a 2-atom Ni cluster on bare rutile TiO2(110), lowest form found, unreacted with the surface
functional: rev-vdW-DF2
remark: the same calculation in r2SCAN+rVV10 missed its lab check; depends on the slab's thickness
binding energy per atom relative to isolated adatoms (positive = bound): 0.15 eV
detachment energy of one atom to an isolated adatom: 0.30 eV
energy per atom relative to the bulk metal: 1.98 eV

LiF(100) slab, reaction Li(N2H4)* + F* → Li vacancy + LiF(N2H4)(g) at a top Li atom (originally bonded to 5 F), in-plane supercell area: 1.18 nm2
functional: ωB97M-V//r2SCAN+rVV10
remark: not checked against measurements
E$_{des}$(etch product): 3.59 eV